Calculated properties

crystal  space group  functional  remark  energy relative to the composition-weighted average of NbPtS3Se and NbPtS3Te in their Pm forms [meV/atom]
monoclinic Pt2Nb2S6TeSe  Cm, no. 8  r2SCAN+rVV10  doubtful: it includes the strain energy of another functional's geometry  -6.940